We ran DFT (PBEsol) on Al₄PAs₂Sb (space group R3m) (remark: without LO-TO splitting) and found that its top optical phonon is 421 cm⁻¹.
We ran MACE-MPA-0 (machine-learned potential) on YGaAl2N4 (space group Pmmm) (remark: without LO-TO splitting) and found that its top optical phonon is 700 cm⁻¹.